Calculations on LiNiZnGe (lithium nickel zinc germanide) (F-43m, cubic) with r²SCAN yield a phonon-limited resistivity at 300 K along the best direction in r2SCAN of 9.98 μΩ cm, a ratio of the highest to the lowest resistivity by direction in r2SCAN of 1, a phonon-limited resistivity at 77 K by Ziman's formula in r2SCAN of 1.70 μΩ cm, a rise of the phonon-limited resistivity with temperature at 300 K in r2SCAN of 0.36 % per K, a Drude lifetime of the electrons at 300 K in r2SCAN of 10.8 fs and a plasma energy in r2SCAN of 6.72 eV.

Calculations on Pd5InSe (P4/mmm) with r²SCAN yield a phonon-limited resistivity at 300 K along the best direction in r2SCAN of 26.28 μΩ cm, a ratio of the highest to the lowest resistivity by direction in r2SCAN of 1.4, a phonon-limited resistivity at 77 K by Ziman's formula of 6.03 μΩ cm, a rise of the phonon-limited resistivity with temperature at 300 K in r2SCAN of 0.351 % per K, a Drude lifetime of the electrons at 300 K in r2SCAN of 13.0 fs and a plasma energy in r2SCAN of 3.40 eV.

Calculations on inverse perovskite Sc3AlN with r²SCAN yield a phonon-limited resistivity at 300 K along the best direction in r2SCAN of 22.66 μΩ cm, a ratio of the highest to the lowest resistivity by direction in r2SCAN of 1, a phonon-limited resistivity at 77 K by Ziman's formula in r2SCAN of 1.74 μΩ cm, a rise of the phonon-limited resistivity with temperature at 300 K in r2SCAN of 0.42 % per K, a Drude lifetime of the electrons at 300 K of 22.5 fs and a plasma energy in r2SCAN of 3.10 eV.

Calculations on Ra2IrH4 (radium iridium hydride) (I4/mmm, tetragonal) with r²SCAN yield a phonon-limited resistivity at 300 K along the best direction in r2SCAN of 11.65 μΩ cm, a ratio of the highest to the lowest resistivity by direction in r2SCAN of 7.17, a phonon-limited resistivity at 77 K by Ziman's formula in r2SCAN of 3.27 μΩ cm, a rise of the phonon-limited resistivity with temperature at 300 K in r2SCAN of 0.383 % per K, a Drude lifetime of the electrons at 300 K in r2SCAN of 30.0 fs and a plasma energy in r2SCAN of 3.16 eV.

Calculations on CaNiCu2Zn2 intermetallic (Amm2, orthorhombic) with r²SCAN yield a phonon-limited resistivity at 300 K along the best direction in r2SCAN of 6.69 μΩ cm, a ratio of the highest to the lowest resistivity by direction in r2SCAN of 2.38, a phonon-limited resistivity at 77 K by Ziman's formula in r2SCAN of 1.80 μΩ cm, a rise of the phonon-limited resistivity with temperature at 300 K in r2SCAN of 0.357 % per K, a Drude lifetime of the electrons at 300 K of 13.8 fs and a plasma energy in r2SCAN of 5.78 eV.

Calculations on PtAl5 intermetallic (I4/mcm, tetragonal) with r²SCAN yield a phonon-limited resistivity at 300 K along the best direction in r2SCAN of 9.52 μΩ cm, a ratio of the highest to the lowest resistivity by direction in r2SCAN of 3.81, a phonon-limited resistivity at 77 K by Ziman's formula of 2.20 μΩ cm, a rise of the phonon-limited resistivity with temperature at 300 K in r2SCAN of 0.39 % per K, a Drude lifetime of the electrons at 300 K in r2SCAN of 15.9 fs and a plasma energy in r2SCAN of 4.05 eV.

With r²SCAN, we obtain for LaPd2Si2 (lanthanum palladium silicide) (I4/mmm, tetragonal) a phonon-limited resistivity at 300 K along the best direction in r2SCAN of 10.90 μΩ cm, a ratio of the highest to the lowest resistivity by direction in r2SCAN of 2.39, a phonon-limited resistivity at 77 K by Ziman's formula in r2SCAN of 3.07 μΩ cm, a rise of the phonon-limited resistivity with temperature at 300 K in r2SCAN of 0.36 % per K, a Drude lifetime of the electrons at 300 K in r2SCAN of 10.1 fs and a plasma energy in r2SCAN of 5.21 eV.

With r²SCAN, we obtain for cubic perovskite CaPdH3 a phonon-limited resistivity at 300 K along the best direction in r2SCAN of 4.28 μΩ cm, a ratio of the highest to the lowest resistivity by direction in r2SCAN of 1, a phonon-limited resistivity at 77 K by Ziman's formula in r2SCAN of 0.17 μΩ cm, a rise of the phonon-limited resistivity with temperature at 300 K of 0.78 % per K, a Drude lifetime of the electrons at 300 K in r2SCAN of 34.4 fs and a plasma energy in r2SCAN of 5.76 eV.

With r²SCAN, we obtain for NbP (niobium phosphide) (P-6m2, hexagonal) a phonon-limited resistivity at 300 K along the best direction in r2SCAN of 14.54 μΩ cm, a ratio of the highest to the lowest resistivity by direction in r2SCAN of 2.2, a phonon-limited resistivity at 77 K by Ziman's formula in r2SCAN of 1.82 μΩ cm, a rise of the phonon-limited resistivity with temperature at 300 K in r2SCAN of 0.42 % per K, a Drude lifetime of the electrons at 300 K in r2SCAN of 44.5 fs and a plasma energy in r2SCAN of 2.19 eV.

With r²SCAN, we obtain for shandite-type Ni3In2S2 a phonon-limited resistivity at 300 K along the best direction in r2SCAN of 20.58 μΩ cm, a ratio of the highest to the lowest resistivity by direction in r2SCAN of 2.27, a phonon-limited resistivity at 77 K by Ziman's formula in r2SCAN of 3.79 μΩ cm, a rise of the phonon-limited resistivity with temperature at 300 K in r2SCAN of 0.38 % per K, a Drude lifetime of the electrons at 300 K in r2SCAN of 18.3 fs and a plasma energy in r2SCAN of 3.25 eV.

With r²SCAN, we obtain for YbCu2Si2 (I4/mmm) a phonon-limited resistivity at 300 K along the best direction in r2SCAN of 7.30 μΩ cm, a ratio of the highest to the lowest resistivity by direction in r2SCAN of 1.24, a phonon-limited resistivity at 77 K by Ziman's formula of 1.16 μΩ cm, a rise of the phonon-limited resistivity with temperature at 300 K in r2SCAN of 0.385 % per K, a Drude lifetime of the electrons at 300 K in r2SCAN of 26.1 fs and a plasma energy in r2SCAN of 4.73 eV.

With r²SCAN, we obtain for NiAs-type TiAs a phonon-limited resistivity at 300 K along the best direction in r2SCAN of 20.61 μΩ cm, a ratio of the highest to the lowest resistivity by direction in r2SCAN of 2.32, a phonon-limited resistivity at 77 K by Ziman's formula in r2SCAN of 4.01 μΩ cm, a rise of the phonon-limited resistivity with temperature at 300 K in r2SCAN of 0.38 % per K, a Drude lifetime of the electrons at 300 K of 12.2 fs and a plasma energy in r2SCAN of 3.48 eV.

With r²SCAN, we obtain for SrCaPd4 intermetallic (F-43m, cubic) a phonon-limited resistivity at 300 K along the best direction in r2SCAN of 21.85 μΩ cm, a ratio of the highest to the lowest resistivity by direction in r2SCAN of 1, a phonon-limited resistivity at 77 K by Ziman's formula in r2SCAN of 4.36 μΩ cm, a rise of the phonon-limited resistivity with temperature at 300 K in r2SCAN of 0.347 % per K, a Drude lifetime of the electrons at 300 K in r2SCAN of 22.6 fs and a plasma energy in r2SCAN of 3.15 eV.

With r²SCAN, we obtain for Zr2HgN (zirconium mercury nitride) (P6_3/mmc, hexagonal) a phonon-limited resistivity at 300 K along the best direction in r2SCAN of 17.75 μΩ cm, a ratio of the highest to the lowest resistivity by direction in r2SCAN of 1.99, a phonon-limited resistivity at 77 K by Ziman's formula in r2SCAN of 3.01 μΩ cm, a rise of the phonon-limited resistivity with temperature at 300 K in r2SCAN of 0.39 % per K, a Drude lifetime of the electrons at 300 K in r2SCAN of 13.1 fs and a plasma energy in r2SCAN of 4.19 eV.

With r²SCAN, we obtain for ZrBeB (zirconium beryllium boride) (P-6m2, hexagonal) a phonon-limited resistivity at 300 K along the best direction in r2SCAN of 12.63 μΩ cm, a ratio of the highest to the lowest resistivity by direction in r2SCAN of 1.2, a phonon-limited resistivity at 77 K by Ziman's formula in r2SCAN of 0.94 μΩ cm, a rise of the phonon-limited resistivity with temperature at 300 K in r2SCAN of 0.469 % per K, a Drude lifetime of the electrons at 300 K in r2SCAN of 11.7 fs and a plasma energy in r2SCAN of 5.60 eV.

With r²SCAN, we obtain for CeIrPN (P4/nmm, tetragonal) a phonon-limited resistivity at 300 K along the best direction in r2SCAN of 34.33 μΩ cm, a ratio of the highest to the lowest resistivity by direction in r2SCAN of 9.57, a phonon-limited resistivity at 77 K by Ziman's formula in r2SCAN of 6.37 μΩ cm, a rise of the phonon-limited resistivity with temperature at 300 K in r2SCAN of 0.39 % per K, a Drude lifetime of the electrons at 300 K in r2SCAN of 16.3 fs and a plasma energy in r2SCAN of 2.47 eV.

Calculations on ThCu2Si2 (thorium copper silicide) (I4/mmm, tetragonal) with r²SCAN yield a phonon-limited resistivity at 300 K along the best direction in r2SCAN of 22.16 μΩ cm, a ratio of the highest to the lowest resistivity by direction in r2SCAN of 1.47, a phonon-limited resistivity at 77 K by Ziman's formula in r2SCAN of 4.05 μΩ cm, a rise of the phonon-limited resistivity with temperature at 300 K in r2SCAN of 0.37 % per K, a Drude lifetime of the electrons at 300 K in r2SCAN of 14.4 fs and a plasma energy in r2SCAN of 3.70 eV.

Calculations on CsIr2In9 (P6/mmm) with r²SCAN yield a phonon-limited resistivity at 300 K along the best direction in r2SCAN of 12.55 μΩ cm, a ratio of the highest to the lowest resistivity by direction in r2SCAN of 3.82, a phonon-limited resistivity at 77 K by Ziman's formula in r2SCAN of 5.20 μΩ cm, a rise of the phonon-limited resistivity with temperature at 300 K in r2SCAN of 0.344 % per K, a Drude lifetime of the electrons at 300 K in r2SCAN of 21.6 fs and a plasma energy in r2SCAN of 3.03 eV.

Calculations on Li2Be3Si (lithium beryllium silicide) (R-3m, rhombohedral) with r²SCAN yield a phonon-limited resistivity at 300 K along the best direction in r2SCAN of 8.26 μΩ cm, a ratio of the highest to the lowest resistivity by direction in r2SCAN of 1.23, a phonon-limited resistivity at 77 K by Ziman's formula in r2SCAN of 0.35 μΩ cm, a rise of the phonon-limited resistivity with temperature at 300 K of 0.497 % per K, a Drude lifetime of the electrons at 300 K in r2SCAN of 20.4 fs and a plasma energy in r2SCAN of 5.03 eV.

Calculations on LiMgPdAl intermetallic (P4/nmm, tetragonal) with r²SCAN yield a phonon-limited resistivity at 300 K along the best direction in r2SCAN of 6.41 μΩ cm.

Calculations on Rh3In intermetallic (P6_3/mmc, hexagonal) with r²SCAN yield a phonon-limited resistivity at 300 K along the best direction in r2SCAN of 18.68 μΩ cm.

With r²SCAN, we obtain for AuIn (P63/mmc) a phonon-limited resistivity at 300 K along the best direction in r2SCAN of 10.39 μΩ cm, a ratio of the highest to the lowest resistivity by direction in r2SCAN of 1.37, a phonon-limited resistivity at 77 K by Ziman's formula in r2SCAN of 2.61 μΩ cm, a rise of the phonon-limited resistivity with temperature at 300 K in r2SCAN of 0.339 % per K, a Drude lifetime of the electrons at 300 K in r2SCAN of 6.8 fs and a plasma energy in r2SCAN of 7.93 eV.

With r²SCAN, we obtain for rock salt NbC (Fm-3m, cubic) a phonon-limited resistivity at 300 K along the best direction in r2SCAN of 23.32 μΩ cm, a ratio of the highest to the lowest resistivity by direction in r2SCAN of 1, a phonon-limited resistivity at 77 K by Ziman's formula in r2SCAN of 3.00 μΩ cm, a rise of the phonon-limited resistivity with temperature at 300 K in r2SCAN of 0.40 % per K, a Drude lifetime of the electrons at 300 K in r2SCAN of 3.6 fs and a plasma energy in r2SCAN of 7.66 eV.

Calculations on rock salt YSe with r²SCAN yield a phonon-limited resistivity at 300 K along the best direction in r2SCAN of 38.65 μΩ cm, a ratio of the highest to the lowest resistivity by direction in r2SCAN of 1, a phonon-limited resistivity at 77 K by Ziman's formula in r2SCAN of 8.25 μΩ cm, a rise of the phonon-limited resistivity with temperature at 300 K in r2SCAN of 0.34 % per K, a Drude lifetime of the electrons at 300 K in r2SCAN of 3.0 fs and a plasma energy in r2SCAN of 6.47 eV.

With r²SCAN, we obtain for CsRh2As2 (I4/mmm) a phonon-limited resistivity at 300 K along the best direction in r2SCAN of 16.22 μΩ cm.

With r²SCAN, we obtain for L10 PdZn (P4/mmm, tetragonal) a phonon-limited resistivity at 300 K along the best direction in r2SCAN of 2.70 μΩ cm.

With r²SCAN, we obtain for AcGa2 intermetallic (P6/mmm, hexagonal) a phonon-limited resistivity at 300 K along the best direction in r2SCAN of 45.87 μΩ cm, a ratio of the highest to the lowest resistivity by direction in r2SCAN of 1.74, a phonon-limited resistivity at 77 K by Ziman's formula in r2SCAN of 11.40 μΩ cm, a rise of the phonon-limited resistivity with temperature at 300 K in r2SCAN of 0.343 % per K, a Drude lifetime of the electrons at 300 K of 6.3 fs and a plasma energy in r2SCAN of 3.80 eV.

With r²SCAN, we obtain for Lu2CdZn intermetallic (Fm-3m, cubic) a phonon-limited resistivity at 300 K along the best direction in r2SCAN of 17.65 μΩ cm, a ratio of the highest to the lowest resistivity by direction in r2SCAN of 1, a phonon-limited resistivity at 77 K by Ziman's formula of 3.50 μΩ cm, a rise of the phonon-limited resistivity with temperature at 300 K in r2SCAN of 0.35 % per K, a Drude lifetime of the electrons at 300 K in r2SCAN of 10.6 fs and a plasma energy in r2SCAN of 5.11 eV.

With r²SCAN, we obtain for KCo2As2 (I4/mmm) a phonon-limited resistivity at 300 K along the best direction in r2SCAN of 16.49 μΩ cm, a ratio of the highest to the lowest resistivity by direction in r2SCAN of 7.12, a phonon-limited resistivity at 77 K by Ziman's formula of 3.51 μΩ cm, a rise of the phonon-limited resistivity with temperature at 300 K in r2SCAN of 0.37 % per K, a Drude lifetime of the electrons at 300 K in r2SCAN of 21.2 fs and a plasma energy in r2SCAN of 3.16 eV.

With r²SCAN, we obtain for KCo2P2 (I4/mmm) a phonon-limited resistivity at 300 K along the best direction in r2SCAN of 12.13 μΩ cm, a ratio of the highest to the lowest resistivity by direction in r2SCAN of 18.52, a phonon-limited resistivity at 77 K by Ziman's formula in r2SCAN of 1.79 μΩ cm, a rise of the phonon-limited resistivity with temperature at 300 K in r2SCAN of 0.40 % per K, a Drude lifetime of the electrons at 300 K in r2SCAN of 25.0 fs and a plasma energy in r2SCAN of 3.32 eV.

Calculations on half-Heusler MgCuSb (F-43m, cubic) with r²SCAN yield a phonon-limited resistivity at 300 K along the best direction in r2SCAN of 25.88 μΩ cm, a ratio of the highest to the lowest resistivity by direction in r2SCAN of 1, a phonon-limited resistivity at 77 K by Ziman's formula in r2SCAN of 4.33 μΩ cm, a rise of the phonon-limited resistivity with temperature at 300 K in r2SCAN of 0.36 % per K, a Drude lifetime of the electrons at 300 K in r2SCAN of 39.6 fs and a plasma energy in r2SCAN of 2.18 eV.

Calculations on ThSb2 (thorium antimonide) (I4/mmm, tetragonal) with r²SCAN yield a phonon-limited resistivity at 300 K along the best direction in r2SCAN of 22.11 μΩ cm, a ratio of the highest to the lowest resistivity by direction in r2SCAN of 1.86, a phonon-limited resistivity at 77 K by Ziman's formula in r2SCAN of 5.36 μΩ cm, a rise of the phonon-limited resistivity with temperature at 300 K in r2SCAN of 0.34 % per K, a Drude lifetime of the electrons at 300 K of 11.2 fs and a plasma energy in r2SCAN of 4.08 eV.